Calculated properties

- single gas-phase pair of neutral B and Pt atoms, lowest electronic state found, spin-unrestricted: scalar-relativistic r2SCAN N$_{α}$ − N$_{β}$ at R = 0.5 Å 1, N$_{α}$ − N$_{β}$ at R = 0.6 Å 1, N$_{α}$ − N$_{β}$ at R = 0.7 Å 1, N$_{α}$ − N$_{β}$ at R = 0.8 Å 1, N$_{α}$ − N$_{β}$ at R = 0.9 Å 1, N$_{α}$ − N$_{β}$ at R = 1 Å 1
- reaction CoCl$_{2}$* + SiH$_{3}$* → CoCl* + SiH$_{3}$Cl* on the Si-terminated CoSi$_{2}$(111) surface: harmonic transition-state theory on rev-vdW-DF2 (remark: this method missed its lab check on barriers; only an estimate, as no saddle converged; further bonds break past the saddle) common logarithm of the rate constant of the forward reaction in s⁻¹ per site, at 200 °C and unit coverages 6.3, common logarithm of the rate constant of the forward reaction in s⁻¹ per site, at 300 °C and unit coverages 7.3, common logarithm of the rate constant of the forward reaction in s⁻¹ per site, at 400 °C and unit coverages 8.0, log10 k$_{b}$ (s⁻¹ per site, unit coverages) at 300 °C 12.6
- splitting of chemisorbed SiBr$_{3}$Cl into adsorbed SiBr$_{3}$ and a chlorine adatom on Si-terminated NbSi$_{2}$(10$\bar{1}$2): rev-vdW-DF2 (remark: not checked against measurements) surface reaction energy ΔE, each adsorbate in its own cell -1.40 eV
- one excess H2O in molecular or dissociated (2 OH) form in a-InGaZnO$_{4}$ with its density lowered to 4.75 g/cm³, Fermi level at the conduction band minimum, against water vapour: HSE06 (relaxed in HSE06) (remark: a learned potential made the glass; not checked against measurements, and a related check on crystals missed; without dispersion) standard deviation over sites beside voids of the formation energy (charge 0, as two hydroxyls) 0.41 eV, standard deviation over sites beside voids of the formation energy (charge 0, as a whole molecule) 0.22 eV